Calculated properties

formula; system; theory; remark; result
H-terminated Ge(111) (one H per top-layer Ge atom); "Cl atom (in ClMoO2; bonded to Mo) of the adsorbed product of the step Ge-H* + MoO2Cl2 → Ge-MoO2Cl* + HCl, coverage 0.80 per nm²"; r2SCAN ΔSCF on r2SCAN+rVV10 geometries; "not checked against measurements; the product may have lower forms"; Cl 2p3/2 CLS in the initial-state approximation, relative to Cl bonded to Mo in isolated MoO2Cl2 molecules -0.66 eV
bare W(110); "Cl atom (bonded to Si; one of 2 alike) of intact adsorbed Si2Cl6, coverage 0.88 per nm²"; r2SCAN ΔSCF on r2SCAN+rVV10 geometries; "not checked against measurements; at best metastable, as a reacted form is lower"; Cl 2p3/2 BE shift, initial-state part (adsorbate-free surface WF added, reference: Cl bonded to Si in gas-phase Si2Cl6) 1.22 eV